| compound | space group | case | theory | remark | result | measured |
|---|---|---|---|---|---|---|
| Ni2SbSn | Pmmn | - | HSE06 | - | calculated VBM–CBM gap 0.00 eV | - |
| HKPd | Cmcm | (100) face, slab thickness = 10.9 Å | HSE06 | - | slab thickness d between the centres of the outermost atoms 8.047 Å; separation of the closest pair of atoms 1.722 Å | - |
| Au5Pd5Sc2 | C2/m | Cd_Au defect (next to 4 Au, 6 Pd and 2 Sc), sublattice concentration 1/15 | r2SCAN | - | length of lattice vector a 12.32 Å; lattice constant b 3.950 Å; c-axis lattice parameter 9.130 Å; doped-site bond distance d_avg, averaged over the 12 nearest neighbours 2.887 Å; relative variation of the volume per atom 0.327 % | - |
| BiK2Na | P63/mmc | (10-10) face, slab thickness = 14.8 Å | r2SCAN | - | workfunction 2.46 eV | - |
| ordered WVS2.5Te1.5 | Pm | - | r2SCAN | - | N(E) within ~0.4 eV of EF 0.500 states/eV per atom | - |
| Nb3Te4 | P63/m | - | r2SCAN | - | N(E) within ~0.4 eV of EF 0.412 states/eV per atom | - |
| Ag2ZnAsS4 | I-4 | - | LDA | - | calculated VBM–CBM gap 0.00 eV | - |
| Co8Fe | I4/mmm | (100) face, slab thickness = 14.8 Å | optPBE-vdW | - | net magnetization 1.71 Bohr magnetons per atom | - |
| InN2Zr4 | Cmcm | V_N⁰ defect, 28-atom simulation cell | HSE12s | - | N(E) within ~0.4 eV of EF 0.383 states/eV per atom | - |
| cadmium pyrotantalate | Fd-3m | - | HSE06 | - | calculated VBM–CBM gap 3.64 eV | band gap 3.35 eV |
| AuBi2Pd3Sb6 | R-3 | Sn_Bi defect, sublattice concentration 1/8 | r2SCAN | - | N(E) within ~0.4 eV of EF 0.385 states/eV per atom | - |
| MoPd6Ti | Pmm2 | V_Pd⁰ defect (site 3 of 4), 32-atom simulation cell | r2SCAN | - | average nearest-neighbor outward relaxation at the defect site -0.048 Å; largest atomic shift in the host crystal 0.110 Å | - |
| RuGeSi | P4/nmm | (100) surface, 10.2 Å film | r2SCAN | - | surface formation energy 1.23 J m⁻² | - |
| Ge3NiSr | I4mm | (100) face, slab thickness = 8.7 Å | TM | doubtful | N(E) within ~0.2 eV of EF 0.429 states/eV per atom | - |
| CCoFe2Ga | P2/m | Zn_Ga defect, sublattice concentration 1/6 | HSE06 | doubtful: the cell isn't fully relaxed | N(E) within ~0.4 eV of EF 0.274 states/eV per atom; spin polarisation in the vicinity of the Fermi level 2.82 %; cell spin magnetic moment 40.14 Bohr magnetons; largest atomic spin magnetic moment 2.765 Bohr magnetons | - |
| GeRhTe | Pbca | - | HISS | - | calculated VBM–CBM gap 0.88 eV | - |
| Au3Cu2Zn3 | P-62m | Pd substituting for Au, 1 in 9 | PBEsol | - | N(E) within ~0.4 eV of EF 0.311 states/eV per atom | - |
| MoCuAl2 | Cmmm | neutral Al vacancy, 32-atom cell, from the pure elements | HSE06 | doubtful: it includes the strain energy of another functional's geometry | defect formation energy 2.69 eV | - |
| AlPdTi | P63/mmc | V_Al⁰ defect, 36-atom cell, μi = μi(pure element) | HSE06 | doubtful: it includes the strain energy of another functional's geometry | defect formation energy 2.29 eV | - |
| AsCa2NZn | P4/mmm | P_As defect, 12.5% P doping | PBEsol | - | N(E) within ~0.4 eV of EF 0.108 states/eV per atom | - |
| CoCr2Se4 | C2/m | (110) face, slab thickness = 6.8 Å | HSE06 | - | workfunction 5.19 eV | - |
| MgMn2Rh3 | P4/mmm | (110) surface, 8.5 Å film | MACE-MPA-0 (machine-learned potential) | - | surface formation energy 1.69 J m⁻² | - |
| ordered Zn0.5Hg0.5S | Pmc21 | - | HSE12s | doubtful: it includes the strain energy of another functional's geometry | enthalpy of mixing ΔH_mix from the P63mc end members ZnS and HgS 10.27 meV atom⁻¹ | - |
| Al5P2Sb3 | Imm2 | - | PET-OMat-S (machine-learned potential) | - | K0 59 GPa | - |